molybdenum monocarbide (MoC) (P-6m2, hexagonal), F diffusing interstitially, F kicks out C and takes its lattice site en route by PBEsol on rescaled r²SCAN geometries (remark: not checked against measurements) => migration barrier for 3D diffusion without ZPE correction 2.62 eV, 3D diffusion barrier with r2SCAN zero-point correction 2.62 eV
cobalt disilicide (CoSi2) (Fm-3m, cubic), B diffusing interstitially, in its equilibrium configuration B kicks out a host Co atom and occupies its site by RPBE on rescaled r²SCAN geometries (remark: not checked against measurements; the lowest interstitial has a host atom off its site, which may take a high barrier to reach; in the undisturbed crystal it would dissolve less, bind to vacancies much more strongly and perhaps move faster; reaching this path from the most stable site may cost more) => migration barrier for 3D diffusion without ZPE correction 2.05 eV, 3D diffusion barrier with r2SCAN zero-point correction 2.06 eV
iridium oxide (IrO2) (P42/mnm, tetragonal), B diffusing interstitially by PBEsol on rescaled r²SCAN geometries (remark: not checked against measurements) => migration barrier for 3D diffusion without ZPE correction 2.77 eV, 3D diffusion barrier with r2SCAN zero-point correction 2.74 eV
tantalum carbide (TaC) (Fm-3m, cubic), He diffusing interstitially by PBEsol on rescaled r²SCAN geometries (remark: not checked against measurements; the barrier differs much at the rougher settings that chose the path) => migration barrier for 3D diffusion without ZPE correction 0.69 eV, 3D diffusion barrier with r2SCAN zero-point correction 0.66 eV
molybdenum mononitride (MoN) (Pnma, orthorhombic), B diffusing interstitially, in its equilibrium configuration B kicks out a host N atom and occupies its site by PBEsol on rescaled r²SCAN geometries (remark: not checked against measurements) => migration barrier for 3D diffusion without ZPE correction 2.63 eV, 3D diffusion barrier with r2SCAN zero-point correction 2.61 eV
titanium disilicide (TiSi2) (Fddd, orthorhombic), I diffusing interstitially, in its equilibrium configuration I kicks out a host Si atom and occupies its site by r²SCAN+rVV10 on rescaled r²SCAN geometries (remark: not checked against measurements; the small cell strains the interstitial, raising its energy; the small cell strains the saddle, raising its energy; one hop wasn't confirmed by a DFT saddle, so a barrier may be higher) => migration barrier for 3D diffusion without ZPE correction 3.19 eV, 3D diffusion barrier with r2SCAN zero-point correction 3.18 eV
trinickel aluminide (Ni3Al) (Pm-3m, cubic), I diffusing interstitially, in its equilibrium configuration I kicks out a host Al atom and occupies its site by PBEsol on rescaled r²SCAN geometries (remark: not checked against measurements; run without spin, though r2SCAN would give the crystal moments; the lowest interstitial has a host atom off its site, which may take a high barrier to reach; in the undisturbed crystal it would dissolve less, bind to vacancies much more strongly and perhaps move faster; the small cell strains the interstitial, raising its energy; the small cell strains the saddle, raising its energy; reaching this path from the most stable site may cost more) => migration barrier for 3D diffusion without ZPE correction 1.10 eV, 3D diffusion barrier with r2SCAN zero-point correction 1.09 eV